In₃NPSb (space group P3m1); PET-OMAD-S (machine-learned potential); bulk modulus 63 GPa